First-principles data

* MgZrRh [Pnma], (001) surface, 4.1 Å film: r2SCAN work function Φ 2.83 eV